Calculated properties

| crystal | method | valence offset (film less substrate) [eV] | conduction offset (film less substrate) [eV] |
|---|---|---|---|
| Fdd2 Sr₃As₄ (010)/Pnma MoO₃ (100) junction | r2SCAN+rVV10 with HSE06 band edges | 2.70 | 0.62 |